Calculations on OPScSe2Te (P1, triclinic) (in the unit cell of AlPOTeSe2) with DFT-r2SCAN (remark: doubtful) yield a relative permittivity ε_r (electronic contribution, averaged over directions) of 6.586 and a polarization-averaged long-wavelength refractive index of 2.566. Calculations on GePb3Si6 (R3m, rhombohedral) with DFT-r2SCAN yield a density of states within about 0.2 eV of the Fermi energy of 0.105 states/eV per atom. With LAK, we obtain for C3Ge4Pb (P3m1, trigonal) a density of states within about 0.2 eV of the Fermi energy of 0.205 states/eV per atom. Calculations on HInSiSr (P3m1, trigonal) with DFT-r2SCAN yield an electron band mass of 0.26 m₀.